Within r²SCAN, Cu3Au-type Pt3In (remark: without LO-TO splitting) is found to have a top zone-centre optical mode of 182 1/cm.
Within GGA-PBEsol, Mg1 Mo1 O6 Te1 (#149) (at the lattice parameters of MgMnTeO6) (remark: without LO-TO splitting) is found to have a top zone-centre optical mode of 764 1/cm.
Within r²SCAN, LaLu3Se4F4 (Imm2) (on the lattice of LaLu3S4F4) (remark: without LO-TO splitting) is found to have a top zone-centre optical mode of 417 1/cm.
As1 B6 P3 Sb2 (#1) was studied in PET-MAD-S 1.6+D3(BJ) (machine-learned potential) (remark: without LO-TO splitting), where its top zone-centre optical mode equals 776 1/cm.
Within r²SCAN, ordered Si0.125Ge0.875 (#156) (remark: without LO-TO splitting) is found to have a top zone-centre optical mode of 401 1/cm.
cubic perovskite SrSiO3 (under an applied pressure of 5 GPa) was studied in r²SCAN (remark: without LO-TO splitting), where its top zone-centre optical mode equals 661 1/cm.
Within PET-OMAD-S (machine-learned potential), CdGePAs (I212121) (remark: without LO-TO splitting) is found to have a top zone-centre optical mode of 350 1/cm.
Within r²SCAN, ordered Cd0.25Hg0.75Se (#121) (remark: without LO-TO splitting) is found to have a top zone-centre optical mode of 182 1/cm.
Cu1 Ga3 In2 O6 (#12) (-1.5% isotropic strain within the (001) plane) was studied in GGA-PBEsol (remark: without LO-TO splitting), where its top zone-centre optical mode equals 635 1/cm.
As4 Se5 (#11) (under an applied pressure of 3 GPa) was studied in HSE06+D3(BJ) (remark: without LO-TO splitting), where its top zone-centre optical mode equals 278 1/cm.
Within MACE-MPA-0 (machine-learned potential), Ag3 Au1 O2 (#166) (remark: without LO-TO splitting) is found to have a top zone-centre optical mode of 487 1/cm.
In4Sb3P (Cm) (+1% uniaxial strain along [001]) was studied in r²SCAN (remark: without LO-TO splitting), where its top zone-centre optical mode equals 281 1/cm.
BaSrCdAs2 (Cmc21) was studied in HSE (remark: without LO-TO splitting), where its top zone-centre optical mode equals 175 1/cm.
Within GGA-PBEsol, La1 Pd2 Y1 (#123) (remark: without LO-TO splitting) is found to have a top zone-centre optical mode of 167 1/cm.
Within r2SCAN+D3(BJ), Ge1 Hf2 S4 Se2 (#8) (uniaxially strained by -1% along [010]) (remark: without LO-TO splitting) is found to have a top zone-centre optical mode of 362 1/cm.
Ba1 Ca1 Ge2 Zn2 (#164) was studied in MACE-MPA-0 (machine-learned potential) (remark: without LO-TO splitting), where its top zone-centre optical mode equals 181 1/cm.